Task: estimate the HSE06 on r2SCAN+rVV10 geometries result for polar orthorhombic (Pca21) ZrO2 with Tm on 18.8% of the cation sites and compensating vacancies on 4.69% of the O sites (stress-free, one quasi-random Zr26Tm6O61 cell) (remark: not checked against measurements; the polar phase is strongly distorted; 4f levels left out).
Answer: calculated band gap (counting any defect levels) 5.12 eV

Task: estimate the rev-vdW-DF2 + harmonic transition-state theory result for inward diffusion of H at the Ti(0001) surface (1.9 H atoms/nm², from its most stable site up to 2.15 Å deep to that 2.15 to 4.3 Å deep, no tunneling) (remark: this method missed its lab check; magnetic, but relaxed without spin).
Answer: log10 of the rate constant in s⁻¹ (200 °C) 8.4, log10 of the rate constant in s⁻¹ (300 °C) 9.2 and log10 of the rate constant in s⁻¹ (400 °C) 9.8

Q: What does RPBE give for tetragonal WSi₂(110) ∥ 3C-SiC(111) (Si-terminated) coincidence interface with Ti on an W site (0.71 nm² of interface per solute atom, surface cell ratio 4:9, relative rotation 0.2°, residual SiC strain -1.7% / -2.5%) (remark: not checked against measurements; an idealized interface, with no sites tried inside the SiC)?
A: The segregation energy from a substitutional site in bulk WSi2 (negative if bound) (most stable site) is -0.22 eV.

Q: What does HSE06 on r2SCAN geometries give for an O atom (bonded to 1 In and 2 Ga; 3.27 Å from the defect) at an O vacancy (charge +2; the missing O was bonded to 3 Ga; nearest metals Ga at 2.4 Å, Ga at 2.7 Å, Ga at 2.9 Å, Ga at 3.3 Å and Ga at 3.5 Å) in amorphous oxide with a metal composition of In:Ga:Zn = 1:4:1 (remark: such values missed their lab check; a learned potential made the glass)?
A: The quadrupole coupling C_Q of ¹⁷O is 5.55 MHz.

Task: estimate the r2SCAN result for an O atom (bonded to 4 In; 2.53 Å from the defect) at an O vacancy holding one H (charge -1; as H on metal; the missing O was bonded to 4 In; nearest metals In at 1.9 Å, In at 2.1 Å, In at 2.4 Å, In at 2.9 Å and Ga at 3.5 Å) in amorphous oxide with a metal composition of In:Ga:Zn = 3:2:1 (remark: not checked against measurements; a learned potential made the glass; it may ionize in a larger cell; metals trap two of the electrons, and in HSE06 such forms are almost never as stable as charge +1; without the cell's charged background, about 0.2 eV higher per unit of positive charge; with the core hole its sign may differ).
Answer: initial-state O 1s binding-energy shift (relative to its element's mean in the defect-free film) -0.07 eV and initial-state O 1s binding-energy shift (relative to the same atom without the defect) 0.35 eV

Task: estimate the HSE06 on r2SCAN geometries result for an O atom (bonded to 3 In and 1 Zn; 3.09 Å from the defect) at an O vacancy holding one H (charge +1; as H on metal; the missing O was bonded to 2 In and 2 Zn; nearest metals Zn at 1.9 Å, Zn at 1.9 Å, In at 2.1 Å, In at 2.5 Å and Zn at 3.7 Å) in amorphous oxide with a metal composition of In:Ga:Zn = 3:1:1 (remark: such values missed their lab check; a learned potential made the glass).
Answer: quadrupole coupling C_Q of ¹⁷O -1.55 MHz

Task: estimate the RPBE ΔSCF on r2SCAN+rVV10 geometries result for a Co atom (in C12H10Co2O6; bonded to 4 C and Co, and to 2 Mo of the surface) of reacted dicobalt hexacarbonyl tert-butylacetylene (rearranged) on O-covered Mo(110) (0.50 ML, threefold sites, 2×1) (θ = 0.55 nm⁻²) (remark: not checked against measurements; other products may be lower; less sure for a transition metal in a compound).
Answer: core-level Co 2p3/2 binding-energy shift (relative to Co bonded to 5 C and Co in gaseous CCTBA, after adding the adsorbate-free surface's work function) -1.99 eV

Task: estimate the rev-vdW-DF2//r2SCAN+rVV10 result for the reaction SrI* + F* → Sr vacancy + SrFI(g) at a top Sr atom (originally bonded to 7 F) on SrF₂ surface with (111) orientation (1.29 nm² supercell) (remark: not checked against measurements).
Answer: desorption energy of the etch product 6.01 eV

Q: What does LAK on r2SCAN geometries give for an O atom (bonded to 3 In and 1 Zn; 3.21 Å from the defect) at an O vacancy holding two H (charge 0; as two H on metals; the missing O was bonded to 4 In; nearest metals In at 2.1 Å, In at 2.3 Å, In at 2.4 Å, In at 2.8 Å and Zn at 3.7 Å) in a-In-Zn-O (cation ratio In:Zn = 2:1) (remark: such values missed their lab check; a learned potential made the glass; the sign means little, as η is near 1)?
A: The quadrupole coupling C_Q of ¹⁷O is -1.42 MHz.

Task: estimate the HSE06 + one-dimensional multiphonon theory result for a Fe_Y center in bixbyite yttrium(III) oxide (at the Y site with 6 O neighbors (average distance 2.28 Å), spin moment 3 μB in the +2 charge state and 4 μB in the +1 charge state) (remark: the host also self-traps holes; such values missed their lab check badly, and real capture can be far faster).
Answer: direct multiphonon capture cross-section at 300 K (hole capture at charge +1) 5.6e-20 cm², direct multiphonon capture cross-section at 150 K (hole capture at charge +1) 2.7e-21 cm², direct multiphonon capture cross-section at 450 K (hole capture at charge +1) 2.4e-19 cm², direct multiphonon capture coefficient at 300 K (hole capture at charge +1) 3.8e-13 cm³/s and activation energy of the capture cross-section near 300 K (hole capture at charge +1) 0.10 eV

Task: estimate the r2SCAN ΔSCF result for an Au_Zn center in ZnSe (zinc(II) selenide) (charge -1, atom: Se with 3 Zn at 2.41 Å and 1 Au at 2.58 Å, 2.6 Å from the defect) (remark: such values missed their lab check, which had only other elements).
Answer: core-level Se 3d binding-energy shift (relative to the perfect crystal) -0.68 eV, initial-state part of the Se 3d shift (relative to the perfect crystal) -0.60 eV and final-state (screening) part of the Se 3d shift (relative to the perfect crystal) -0.08 eV

Task: estimate the ωB97X-D3(BJ) result for the gas-phase reaction W(CH₃)₆ + HBr → W(CH₃)₅Br + CH₄.
Answer: W-Br distance (new bond in the first product) 2.47 Å, W-Br Mayer bond order (new bond in the first product) 1.01, Hirshfeld charge on the W in the first product 0.61 e, H-C distance (new bond in the second product) 1.10 Å and H-C Mayer bond order (new bond in the second product) 1.00